DFT results

Hf on In's site in zinc-blende InSb [F-43m] (with the pure elements as reservoirs) was studied in r²SCAN+rVV10 with HSE06 band edges (remark: an unsure finite-size correction; not checked against measurements), where its formation energy with Fermi level in mid gap equals 0.67 eV and its most stable charge with Fermi level in mid gap equals 1 e. Within optB88-vdW//r²SCAN+rVV10, the reaction Si2Cl6 → Si(SiCl3)Cl2* + Cl* at a full inhibitor layer of butanethiol (bound by BuSH → C4H9* + S* + ½ H2; 2.7 per nm²) on clean W(110) (1.48 nm² cell) (remark: not checked against measurements) is found to have a reaction energy (from the separated reactants to the adsorbed products) of -0.52 eV. Interstitial P in Rh [Fm-3m] (under 1 bar of P2, if no compound forms) was studied in RPBE on rescaled r²SCAN geometries (remark: not checked against measurements), where its log10 of the solubility in P atoms per host atom (100 °C) equals -3.7, its log10 of the solubility in P atoms per host atom (400 °C) equals -4.3 and its log10 of the solubility in P atoms per host atom (800 °C) equals -4.6. Within RPBE//rev-vdW-DF2, an adlayer of Me-amd on Al-terminated RuAl(100) (1.61 nm² cell, Me-amd: N,N'-dimethylacetamidinate) (remark: not checked against measurements) is found to have a mean formation energy per adsorbate (0.6 per nm², against CH4(g), NH3(g) and H2(g)) of 3.81 eV, a mean formation energy per adsorbate (1.2 per nm², against CH4(g), NH3(g) and H2(g)) of 3.92 eV, a mean formation energy per adsorbate (1.9 per nm², against CH4(g), NH3(g) and H2(g)) of 3.93 eV, a mean formation energy per adsorbate (2.5 per nm², against CH4(g), NH3(g) and H2(g)) of 3.98 eV, a mean formation energy per adsorbate (3.1 per nm², against CH4(g), NH3(g) and H2(g)) of 4.31 eV and a mean formation energy per adsorbate (3.7 per nm², against CH4(g), NH3(g) and H2(g)) of 4.76 eV. Within transition-state theory on HSE06-D3(BJ)//r²SCAN+rVV10, the reaction HfCp(OMe)3 → Hf(C5H5)(OMe)2* + OMe* (HfCp(OMe)3 = (cyclopentadienyl)trimethoxohafnium) on amorphous Ta2O5 with 4.7 OH per nm² (1.27 nm² cell, gas at 10 Pa) (remark: r2SCAN+rVV10 missed its lab check on sticking probabilities; crowded by its periodic images; includes a rearrangement of the surface; one patch of a glass that a learned potential made; the saddle may be that of another motion; the slab has a lower form; with estimated vibrations) is found to have a log10 of the rate constant of the reaction from the adsorbed state in s⁻¹ (250 °C) of 7.9. The reaction Al* + 3 F* + 3 H2(g) → Al vacancy + AlH3(g) + 3 HF(g) at a top Al atom (originally bonded to 2 O and 2 F) on amorphous Al2O3 with 7.2 F per nm² (1.11 nm² cell) was studied in rev-vdW-DF2//r²SCAN+rVV10 (remark: r2SCAN+rVV10 missed its lab check on which materials etch; one patch of a glass that a learned potential made; the surface is metastable, as it has a lower form), where its overall reaction energy per atom removed equals 7.87 eV. Within r²SCAN, Si-site S at the coincidence heterointerface of CoSi₂(111) (Si termination) with Ru(0001) (one solute atom per 0.86 nm², matched at 7:13 surface cells, rotated by 5.2°, Ru strained by 2% and 2%) (remark: not checked against measurements; an idealized interface, with no sites tried inside the Ru; the conductor would break within itself first) is found to have a free-surface segregation energy from a substitutional site in bulk CoSi2 (negative if bound) (solute on the Ru fracture surface) of -2.41 eV. brookite TiO₂(100) (Pbca, free-standing slab, 6 cation layers) (indexed on a 9.2 × 5.4 × 5.1 Å cell, with 1 × (O replaced by 2 Cl) on each face per 28 Å² cell) was studied in LDA on r²SCAN+rVV10 geometries (remark: not checked against measurements), where its surface energy (mean of both faces, relative to the crystal and free HCl and H2O at 0 K) equals 0.65 J/m2, its energy change from the bare film (per O replaced by 2 Cl, taking up HCl and giving off H2O, negative if favorable) equals -0.970 eV and its magnitude of the difference between its faces' vacuum levels equals 0.00 eV.